monoclinic cerium bismuth iron oxide CeBiFe2O6 (space group Pc, no. 7) / r2SCAN+U shifted to the HSE06 gap / calculated E_onset − E_g: 0.16 eV / photon energy at which the direct absorption coefficient reaches 10 μm⁻¹: 4.30 eV / α_dir(589 nm): 0.00 per μm / ideal solar conversion efficiency of a 0.5 micron thick PV cell without phonon-assisted absorption: 6.0 %
monoclinic CoBr2·2H2O (space group C2/m, no. 12) / HSE06 hybrid DFT / calculated band-gap energy: 3.96 eV
tetragonal HfGeAs (space group P4/nmm, no. 129) / r2SCAN meta-GGA / imaginary dielectric function ε_2 (interband only) at 3 eV: 15 / imaginary dielectric function ε_2 (interband only) at 5 eV: 16
Cs6AuH3Br2 (space group C2/m) / HSE06 hybrid DFT / calculated minimum direct energy gap: 3.25 eV / calculated E_g^SOC: 3.20 eV / calculated lowest direct bandgap including spin-orbit interaction: 3.20 eV